DFT results

With r2SCAN+rVV10, we obtain for the (10-1) surface of Ca5GeSe6 (space group C2/m) (ending in Ca5GeSe6 over Ca5GeSe6) a tensile surface stress averaged over directions of 0.7 N/m.

Calculations on a (001)-oriented surface of ScIr₂Ga (space group P4/mmm) (terminated by half a plane of ScGa over 2 Ir) with r2SCAN yield a tensile surface stress averaged over directions of 3.6 N/m.

Calculations on a (111)-oriented surface of fcc Pd (terminated by Pd over Pd) with r2SCAN yield a tensile surface stress averaged over directions of 2.4 N/m.

Calculations on a (011̄2)-oriented surface of CaCN₂ (space group R3̄m) (terminated by N over CaC) with r2SCAN yield a tensile surface stress averaged over directions of -0.3 N/m.

Calculations on a (100)-oriented surface of Mn₃Pd₇ (space group C2/m) (terminated by Pd over Mn) with r2SCAN yield a tensile surface stress averaged over directions of 1.3 N/m.

Calculations on the (110) surface of Ag2AsOF5 (space group Imm2) (ending in F over Ag) with r2SCAN yield a tensile surface stress averaged over directions of -0.1 N/m.

With r2SCAN, we obtain for a (201)-oriented surface of YCuSe₂ (space group C2/m) (terminated by CuSe over Y) a tensile surface stress averaged over directions of 0.1 N/m.

Calculations on a (103)-oriented surface of BaRh₂Ge₂ (space group I4/mmm) (terminated by Rh over Ge) with r2SCAN yield a tensile surface stress averaged over directions of 0.0 N/m.

Calculations on a (110)-oriented surface of CuIrO₄ (space group Cmmm) (terminated by half a plane of Cu over O) with r2SCAN yield a tensile surface stress averaged over directions of -1.6 N/m.

With r2SCAN, we obtain for the (100) surface of ScPd2Zn2 (space group C2/m) (ending in half a plane of Sc over Pd) a tensile surface stress averaged over directions of 0.9 N/m.

Calculations on the (10-10) surface of Zr5Pb3Sb (space group P63/mcm) (ending in Pb over Zr) with r2SCAN yield a tensile surface stress averaged over directions of 2.0 N/m.

With r2SCAN, we obtain for a (0001)-oriented surface of NiRhF₆ (space group R3̄) (terminated by half a plane of Ni over 3 F) a tensile surface stress averaged over directions of -1.3 N/m.

With r2SCAN+rVV10, we obtain for a (110)-oriented surface of antiperovskite Sr₃SnO (terminated by half a plane of Sr over SrSnO) a tensile surface stress averaged over directions of 0.4 N/m.

Calculations on a (101)-oriented surface of LaPd₄In₂ (space group I4/mmm) (terminated by half a plane of La over In) with r2SCAN yield a tensile surface stress averaged over directions of 1.3 N/m.

Calculations on a (001)-oriented surface of alpha-AgF₂ (space group Pbca) (terminated by F over Ag) with r2SCAN yield a tensile surface stress averaged over directions of 0.1 N/m.

With r2SCAN, we obtain for a (110)-oriented surface of SrIrP (space group P2₁3) (terminated by half a plane of Sr over SrIrP) a tensile surface stress averaged over directions of 0.4 N/m.